tetragonal (P42/nmc) HfO2 co-doped with 6.25 at.% Ca and 12.5 at.% Nb (cation basis), σ = 0, single SQS configuration, Hf26Nb4Ca2O64; HSE06 on r2SCAN+rVV10 geometries (remark: not checked against measurements; the tetragonal cell is distorted, and is tetragonal only on average); theoretical bandgap (counting any defect levels) 4.62 eV
single layer Sn2STe of SnS type (upper: Sn and S, lower: Sn and Te), relaxed from a polar start; PBEsol with spin-orbit coupling (remark: not checked against measurements); theoretical bandgap 0.58 eV